crystal & method & remark & r(Mo···C) of the scissile bond in the transition structure [Å] & C-H separation at the saddle point for the nascent bond [Å] & abs(ν$_{imag}$) at the TS, rigid slab [cm⁻¹] & net QTAIM charge on the adsorbate in the transition state [e] & ZPE difference between transition state and initial state [eV] \\
\hline
the reaction MoO2(C2H5)F* + H* → MoO2F* + C2H6* on Mo(110) & rev-vdW-DF2 & the saddle is only one stage's, and another may be higher; DFT didn't follow the whole path & 2.25 & 1.53 & 797 & -1.91 & 0.04 \\